First-principles data

crystal	system	theory	remark	C 1s CLS (zero at C attached to 3 H and C in gas-phase Me2AlOiPr) [eV]
surface of dried amorphous SiO2, with exposed Si atoms under strain and 1.4 free OH per square nanometre	C atom (in C5H13AlO; bonded to 3 H and C; one of 2 alike) of reacted AlMe2(OiPr) (inserted into a surface Si-O bond), coverage = 0.69/nm2	HSE06 ΔSCF on r2SCAN+rVV10 geometries	not checked against measurements; one small patch, and a learned potential made the glass; the surface is metastable, as it has a lower form; other products may be lower	0.91